First-principles data

Pd-doped Σ9 (221)[1$\bar{1}$0] symmetric tilt grain boundary of fcc Cu, solute on the most highly compressed Cu site, 0.77 nm² of boundary per solute atom | DFT (r2SCAN) (remark: this method missed its lab check) | segregation energy from a substitutional site in bulk Cu (negative if bound): 0.03 eV